Compound & Symmetry & System & Theory & Result \\
\hline
alpha′-InAg$_3$ & - & +2.25% shear strain between [001] and [110] & r²SCAN+SOC & density of states N(E) averaged over approximately E$_F$ ± 0.2 eV 0.289 states/eV per atom; mean Fermi velocity ⟨v$_F$⟩ 12.57 10⁵ m/s; shear stress component 0.449 GPa \\
rhombohedral AlBiO$_3$ & R3c & +2.4% biaxial strain in the (11-20) plane & TM & strain-induced change in total energy 10.35 meV/atom; average in-plane normal stress (+ tensile, − compressive) 6.393 GPa \\